{"compound": "Si(100)-(2×1), with one OH and one H on each dimer, and every OH on the same side of the row", "system": "C atom (in a molecule with no bond to the surface; bonded to 3 H and S) of intact adsorbed MeSO3H, coverage 0.85 per nm²", "method": "r2SCAN+rVV10", "remark": "the surface is metastable, as it has a lower form; at best metastable, as a reacted form is lower", "bond length d(C-H) [angstrom]": 1.09, "bond length d(C-S) [angstrom]": 1.76, "height along the surface normal, measured from the adsorbate-free slab's topmost heavy atom [angstrom]": 3.0}
{"compound": "Pd2Si (palladium silicide)", "space_group": "No. 189", "system": "vacancy-mediated migration of Os, on Pd's site, paired with a vacancy of Pd, rich limits set by the pure elements or spontaneous vacancies, ignoring other compounds", "method": "DFT-r2SCAN", "remark": "this method missed its lab check; diffusion in real samples may be far faster", "Q with thermal equilibrium vacancies (Pd-rich limit) [eV]": 2.94, "Q with thermal equilibrium vacancies (Si-rich limit) [eV]": 1.90}
{"compound": "the gas-phase dissociative ionization e⁻ + BMe3(NHMe2) → BMe2(NHMe2)⁺ + CH3 + 2 e⁻", "method": "CCSD(T)//ωB97X-D3(BJ)", "remark": "not checked against measurements", "thermochemical threshold E_th(0 K) [eV]": 8.37}
{"compound": "vapor-phase ligand metathesis of TaI5 with SiCl4 giving TaClI4 and SiCl3I", "method": "ωB97X-D3(BJ)", "activation entropy at 298 K and 1 bar relative to the separated reactants on the singlet surface [J/(mol K)]": -179.8, "zero-point vibrational energy contribution to the enthalpy of activation from separated reactants along the singlet path [kJ/mol]": 1.3}